Computed values

With r2SCAN+rVV10 on rescaled r2SCAN geometries, we obtain for bromine trapped by the silicon vacancy in orthorhombic titanium silicide (TiSi<sub>2</sub>) (Cmcm, no. 63) (lowest-energy Si site, Br coordinated by 4 Ti and 8 Si) (remark: not checked against measurements; the lowest interstitial has a host atom off its site, which may take a high barrier to reach; includes the vacancy's move to another kind of site) an interstitial Br–vacancy binding energy without zero-point correction (positive = attractive) of 5.10 eV and a Br–vacancy binding energy (relative to interstitial Br, positive for attraction, with r2SCAN ZPE correction) of 5.10 eV.